Q: What does DFT-PBEsol give for BaZrHf2O7 (space group C2)?
A: The transverse elastic wave velocity in the polycrystal is 2.903 km/s and the θD from the mean sound velocity is 410.0 K.

Task: estimate the DFT-r2SCAN result for Mn5Rh (space group Cmmm).
Answer: transverse elastic wave velocity in the polycrystal 2.954 km/s and θD from the mean sound velocity 402.1 K

Q: What does DFT-r2SCAN give for IrMn (space group P4/mmm)?
A: The transverse elastic wave velocity in the polycrystal is 2.772 km/s and the θD from the mean sound velocity is 382.1 K.

Task: estimate the PET-OMAD-S (machine-learned potential) result for AgAlSiTe2Se2 (space group P1).
Answer: transverse elastic wave velocity in the polycrystal 1.889 km/s and θD from the mean sound velocity 208.0 K

Q: What does DFT-PBEsol give for MnCo2Al3 (space group I4/mmm)?
A: The transverse elastic wave velocity in the polycrystal is 4.277 km/s and the θD from the mean sound velocity is 623.8 K.

Q: What does DFT (LDA) give for MgNi2Al (space group P63/mmc)?
A: The transverse elastic wave velocity in the polycrystal is 3.354 km/s and the θD from the mean sound velocity is 470.5 K.

Q: What does DFT-r2SCAN give for Co3Pt4Cu5 (space group P3m1) (with the lattice vectors of Co3Ag4Cu5)?
A: The transverse elastic wave velocity in the polycrystal is 2.067 km/s and the θD from the mean sound velocity is 291.2 K.

Task: estimate the MACE-MPA-0 (machine-learned potential) result for PtSiGe (space group I-4).
Answer: transverse elastic wave velocity in the polycrystal 1.783 km/s and θD from the mean sound velocity 231.2 K

Task: estimate the DFT-r2SCAN result for Zn2SbFe3O8 (space group R-3m).
Answer: transverse elastic wave velocity in the polycrystal 3.092 km/s and θD from the mean sound velocity 461.8 K

Task: estimate the DFT-PBEsol result for Cs3KAg2As2 (space group Pm) (on the lattice of Cs3KAg2P2).
Answer: transverse elastic wave velocity in the polycrystal 1.336 km/s and θD from the mean sound velocity 140.6 K

Task: estimate the DFT-r2SCAN result for Rb2PdO2 (space group Immm).
Answer: transverse elastic wave velocity in the polycrystal 2.132 km/s and θD from the mean sound velocity 271.2 K

Q: What does EAM (force field) give for FePd2PtNi4 (space group P2/m)?
A: The transverse elastic wave velocity in the polycrystal is 2.106 km/s and the θD from the mean sound velocity is 305.4 K.

Q: What does DFT (LDA) give for BaZn2O3 (space group Immm)?
A: The transverse elastic wave velocity in the polycrystal is 3.066 km/s and the θD from the mean sound velocity is 437.3 K.

Task: estimate the DFT-PBEsol result for V2Fe2PtNi3 (space group I4mm) (with the lattice vectors of Mn2Fe2PtNi3).
Answer: transverse elastic wave velocity in the polycrystal 3.299 km/s and θD from the mean sound velocity 488.4 K

Q: What does DFT-r2SCAN give for BeMg3SeTe3 (space group Amm2)?
A: The transverse elastic wave velocity in the polycrystal is 2.160 km/s and the θD from the mean sound velocity is 234.7 K.

Q: What does DFT-PBEsol give for ordered In0.2Al0.8N (space group Imm2)?
A: The transverse elastic wave velocity in the polycrystal is 4.882 km/s and the θD from the mean sound velocity is 719.9 K.